DFT results

PBEsol on HSE06 geometries predicts that Sr substituting for Zr complexed with C substituting for O in baddeleyite (ZrO2) (charge -1, spin 1/2, on the O site with 3 Zr at a mean 2.09 Å, about C1 symmetry, nucleus: Zr with 6 O at 2.04 to 2.32 Å and 1 C at 2.27 Å, 2.27 Å from the atom with the most spin) (remark: the isotropic part lacks core polarization) has a b(⁹¹Zr) (axial hf coupling, A∥ = a + 2b) of -1.39 MHz.

PBEsol on HSE06 geometries predicts that W substituting for Hf complexed with Al substituting for Hf in Hf1 O4 Zr1 [Pc, monoclinic] (polar orthorhombic phase, Hf and Zr in alternate (001) planes, charge -1, spin 1, about C1 symmetry, nucleus: Zr with 7 O at 2.02 to 2.34 Å, 3.41 Å from the atom with the most spin) (remark: hardly checked against measurements for such a metal; the isotropic part lacks core polarization) has a b(⁹¹Zr) (axial hf coupling, A∥ = a + 2b) of 0.22 MHz.